First-principles data

* β-phase ZrF4(100) with a single added ZrF4 unit, reaction Zr(OCH3)4* → Zr(OCH3)4(g) at the added Zr atom (originally bonded to 6 F), in-plane supercell area: 1.54 nm2: ωB97M-V//r2SCAN+rVV10 (remark: not checked against measurements) desorption energy of the etching product 3.39 eV
* α-Al2O3 (R-3c), Ga_Al–Zn_Al, charge -1, atom: O with 2 Al at 1.80 to 1.88 Å, 1 Zn at 1.94 Å and 1 Ga at 2.00 Å, 1.9 Å from the defect: r2SCAN ground-state partial charge on oxygen from Bader analysis -1.52 e, change in O Bader charge relative to the perfect crystal 0.16 e
* α-cristobalite SiO2(101) with single silanols (one OH per surface Si) at 4.9 per nm², reaction O-InEt2* + O3 → O-InEt(OOOEt)* (oxidant's insertion; following O-H* + InEt3 → O-InEt2* + C2H6; the grafted In is bonded to one O and one OH of the surface), 1.63 nm² simulation cell: HSE06-D3(BJ)//r2SCAN+rVV10 (remark: not checked against measurements; an electron probably moves on adsorption; the surface has already gained unpaired spins) pre-reaction adsorption energy, negative when bound -0.94 eV
* C-type Sc2O3, point defect Ta_Sc, 24d Wyckoff site, 6-fold oxygen coordination, average distance 2.12 Å, chemical potentials equal to those of the pure elements: r2SCAN with HSE06 band edges (remark: not checked against measurements) formation energy with the Fermi level at midgap 1.05 eV, ground-state defect charge for EF − EV = Eg/2 2 e
* inward diffusion of N at the Co/Si-terminated CoSi(100) surface, 1.3 N atoms/nm², from its most stable site on the surface to that up to 2.15 Å deep: RPBE + harmonic transition-state theory on rescaled rev-vdW-DF2 geometries and vibrations (remark: not checked against measurements) rate constant at 200 °C expressed as log₁₀(k/s⁻¹) -10.8, rate constant at 300 °C expressed as log₁₀(k/s⁻¹) -6.7, rate constant at 400 °C expressed as log₁₀(k/s⁻¹) -3.8
* amorphous mixed oxide of indium, gallium and zinc in the atomic proportions 2:3:1, In atom (bonded to 4 O; 3.90 Å from the defect) at interstitial H (charge +1; as a hydroxyl; nearest metals Ga at 2.4 Å, Ga at 2.5 Å, Ga at 2.9 Å, Ga at 2.9 Å and In at 3.4 Å): r2SCAN (remark: such values missed their lab check, which had only other elements; a learned potential made the glass) C_Q(¹¹⁵In) -353 MHz, asymmetry parameter η of the electric field gradient tensor 0.41
* a Si vacancy near the interface of Si4O5N2 on Si(001), 0.6 Å into the Si from interface 2, at a site bonded to 2 O + 2 Si: HSE06 (remark: one site in one model; one charge is only metastable; includes a wider rearrangement of the stack; its rebonding leaves an atom further out short of a bond; this method missed its lab check) thermodynamic transition level ε(+2/0) relative to the Si valence band maximum -0.29 eV, CTL (+2/0) depth below the Si CBM 1.42 eV, thermodynamic transition level ε(+2/0) relative to the valence band maximum of amorphous Si4O5N2 1.92 eV, depth of the (+2/0) defect level below the conduction band edge of amorphous Si4O5N2 4.09 eV
* Rh (Fm-3m), cleavage through a sheet of Ag on Rh sites in the (111) plane, 4.0 Ag per nm² or 1 per 4 primitive cells of the plane, neutral cell, cut between atomic planes 2.19 Å apart: PBEsol on rescaled r2SCAN geometries (remark: not checked against measurements; may be of another magnetic state) relaxed work of separation W_sep (both surfaces combined) 4.24 J m⁻²